Q: What does r2SCAN give for a vacancy of O in monoclinic HfO2 (P21/c) (on the O site with 3 Hf neighbours at a mean 2.08 Å, net spin 0 μB at charge +2 and 1 μB at charge +1) (remark: the host also self-traps holes; such values missed their lab check)?
A: The emission width at 0 K (hole capture at charge +1) is 0.50 eV.

Task: estimate the r2SCAN result for S on Si's site next to Sn on Si's site in diamond cubic Si (Fd-3m) (net spin 0 μB at charge +2 and 1 μB at charge +1) (remark: such values missed their lab check).
Answer: emission width at 0 K (electron capture at charge +2) 0.06 eV and emission width at 0 K (hole capture at charge +1) 0.07 eV

Task: estimate the HSE06 result for N on Ge's site in diamond-cubic Ge (Fd-3m) (net spin 0 μB at charge +1 and 1 μB at charge 0) (remark: such values missed their lab check).
Answer: emission width at 0 K (electron capture at charge +1) 0.06 eV and emission width at 0 K (hole capture at charge 0) 0.06 eV

Q: What does HSE06 give for the rhodium interstitial (Rh_i) in wurtzite GaN (No. 186) (total magnetic moment 0 μB for q = +3 and 1 μB for q = +2) (remark: such values missed their lab check)?
A: The emission width at 0 K (electron capture at charge +3) is 0.41 eV.

Q: What does HISS give for bromine on the oxygen site (Br_O) in alpha-Al2O3 (No. 167) (total magnetic moment 1 μB for q = 0 and 0 μB for q = -1) (remark: one charge is never the lowest (negative U); such values missed their lab check)?
A: The emission width at 0 K (hole capture at charge -1) is 0.85 eV.

Task: estimate the HSE06 result for germanium on the nitrogen site (Ge_N) in w-AlN (total magnetic moment 2 μB for q = +1 and 1 μB for q = 0) (remark: such values missed their lab check).
Answer: emission width at 0 K (hole capture at charge 0) 0.46 eV

Q: What does DD-r²SCAN give for gold on the silicon site (Au_Si) in β-Si3N4 (total magnetic moment 2 μB for q = +1 and 1 μB for q = 0) (remark: the spin is unsure; such values missed their lab check)?
A: The emission width at 0 K (electron capture at charge +1) is 0.56 eV.

Q: What does DD-r²SCAN give for the fluorine interstitial next to the hydrogen interstitial (F_i–H_i) in low quartz (SiO2) (total magnetic moment 1 μB for q = -1 and 0 μB for q = -2) (remark: one charge is never the lowest (negative U); the pair isn't bound at some charges; such values missed their lab check)?
A: The emission width at 0 K (hole capture at charge -2) is 0.72 eV.

Task: estimate the r2SCAN result for calcium on the silicon site (Ca_Si) in 4H-SiC (at the k site of Si, total magnetic moment 1 μ_B for q = +1 and 2 μ_B for q = 0) (remark: the spin is unsure; may be a broken-symmetry spin state; such values missed their lab check).
Answer: emission width at 0 K (electron capture at charge +1) 0.28 eV

Q: What does DD-r²SCAN give for tin on the gallium site next to a vacancy on the oxygen sublattice (Sn_Ga–V_O) in InGaZnO4 (No. 10) (ordered cation arrangement, O site bonded to 2 Ga and 2 Zn at 1.99 Å on average, net magnetization 1 μB (q = +2), 0 μB (q = +1)) (remark: one charge is never the lowest (negative U); the pair isn't bound at some charges; such values missed their lab check)?
A: The emission width at 0 K (electron capture at charge +2) is 0.44 eV and the emission width at 0 K (hole capture at charge +1) is 0.43 eV.

Q: What does r2SCAN give for interstitial Ga in beta-Ga2O3 (C2/m) (net spin 1 μB at charge +2 and 0 μB at charge +1) (remark: one charge is never the lowest (negative U); the host also self-traps holes; such values missed their lab check)?
A: The emission width at 0 K (hole capture at charge +1) is 0.55 eV.

Q: What does HSE06 give for an oxygen divacancy (V_O–V_O) in bixbyite In2O3 (No. 206) (M_tot = 1 μ_B at q = +3, M_tot = 0 μ_B at q = +2, metastable state at q = +3) (remark: one charge is never the lowest (negative U); the pair isn't bound at some charges; such values missed their lab check)?
A: The emission width at 0 K (electron capture at charge +3) is 0.35 eV.

Q: What does HSE06 give for Re on Zr's site in monoclinic ZrO2 (P21/c) (net spin 0 μB at charge -3 and 1 μB at charge -4, in a metastable form at charge -3) (remark: one charge is never the lowest (negative U); a lower electronic state was found; the host also self-traps holes; such values missed their lab check)?
A: The emission width at 0 K (hole capture at charge -4) is 0.49 eV.